Computed values

GdMg (P4/mmm)
functional: r²SCAN
mean Bader charge (Gd): 0.56 e
mean Bader charge (Mg): -0.56 e

Mg2Pt2Zn3 (No. 12)
functional: r²SCAN
mean Bader charge (Mg): 1.59 e
mean Bader charge (Pt): -1.83 e
mean Bader charge (Zn): 0.16 e

Ba4Mn3ScO12 (No. 166)
functional: r²SCAN+U
mean Bader charge (Ba): 1.61 e
mean Bader charge (Mn): 1.96 e
mean Bader charge (Sc): 2.09 e
mean Bader charge (O): -1.20 e

Ag2Hg2Te3O12 (No. 14)
functional: r²SCAN
mean Bader charge (Ag): 0.74 e
mean Bader charge (Hg): 1.14 e
mean Bader charge (Te): 3.39 e
mean Bader charge (O): -1.16 e

NiPt (No. 65)
functional: r²SCAN
mean Bader charge (Ni): 0.26 e
mean Bader charge (Pt): -0.26 e

ordered Mg0.75Zn0.25O (No. 8)
functional: r²SCAN
mean Bader charge (Mg): 1.73 e
mean Bader charge (Zn): 1.25 e
mean Bader charge (O): -1.61 e

Ni12AlSb3 (No. 123)
functional: r²SCAN
mean Bader charge (Ni): -0.25 e
mean Bader charge (Al): 1.95 e
mean Bader charge (Sb): 0.34 e

TiAg3 (No. 129)
functional: r²SCAN
mean Bader charge (Ag): -0.16 e

Mg2CoO4 (No. 227)
functional: r²SCAN+U
mean Bader charge (Mg): 1.75 e
mean Bader charge (Co): 1.82 e
mean Bader charge (O): -1.33 e

Na6Br5Cl (No. 12)
functional: r²SCAN+rVV10
mean Bader charge (Na): 0.87 e
mean Bader charge (Br): -0.87 e
mean Bader charge (Cl): -0.89 e

Cs3PCl7 (No. 127)
functional: r²SCAN+rVV10
mean Bader charge (Cs): 0.88 e
mean Bader charge (P): 1.48 e
mean Bader charge (Cl): -0.59 e

CaPdO3 (No. 148)
functional: r²SCAN
mean Bader charge (Ca): 1.58 e
mean Bader charge (Pd): 1.49 e
mean Bader charge (O): -1.02 e

Cs3La2NpTe6 (C2/m)
functional: r²SCAN+rVV10
mean Bader charge (Cs): 0.76 e
mean Bader charge (La): 1.76 e
mean Bader charge (Np): 1.70 e
mean Bader charge (Te): -1.25 e

(NH4)2SrFe(CN)6 (P21/c)
functional: r²SCAN+rVV10
mean Bader charge (Sr): 1.69 e
mean Bader charge (Fe): 1.04 e
mean Bader charge (C): 0.85 e
mean Bader charge (N): -1.48 e
mean Bader charge (H): 0.50 e

C12H18Cl2N2O2 (No. 2)
functional: r²SCAN+rVV10
mean Bader charge (C): 0.20 e
mean Bader charge (H): 0.24 e
mean Bader charge (O): -1.25 e
mean Bader charge (N): -1.33 e
mean Bader charge (Cl): -0.78 e

Co2CrIn (Fm-3m)
functional: r²SCAN
mean Bader charge (Co): -0.43 e
mean Bader charge (Cr): 0.66 e
mean Bader charge (In): 0.19 e

LiNbO3 (R3m)
functional: r²SCAN
mean Bader charge (Li): 0.92 e
mean Bader charge (Nb): 2.87 e
mean Bader charge (O): -1.27 e

MgRhSn (P-62m)
functional: r²SCAN
mean Bader charge (Mg): 1.60 e
mean Bader charge (Rh): -1.52 e
mean Bader charge (Sn): -0.08 e

ordered Rh2As0.5P0.5 (No. 166)
functional: r²SCAN
mean Bader charge (Rh): -0.07 e
mean Bader charge (As): 0.23 e
mean Bader charge (P): 0.06 e

KPbGeBr5 (No. 15)
functional: r²SCAN+rVV10
mean Bader charge (K): 0.87 e
mean Bader charge (Pb): 1.20 e
mean Bader charge (Ge): 1.00 e
mean Bader charge (Br): -0.61 e

K2TlGaBr4 (P2/m)
functional: r²SCAN+rVV10
mean Bader charge (K): 0.83 e
mean Bader charge (Tl): 0.66 e
mean Bader charge (Ga): 0.68 e
mean Bader charge (Br): -0.75 e

Mg17CuZn11 (No. 8)
functional: r²SCAN
mean Bader charge (Mg): 1.41 e
mean Bader charge (Cu): -2.55 e
mean Bader charge (Zn): -1.94 e

BaCu2In (No. 194)
functional: r²SCAN
mean Bader charge (Ba): 1.20 e
mean Bader charge (Cu): -0.45 e
mean Bader charge (In): -0.31 e

WPdPt (No. 44)
functional: r²SCAN
mean Bader charge (W): 1.06 e
mean Bader charge (Pd): -0.34 e
mean Bader charge (Pt): -0.72 e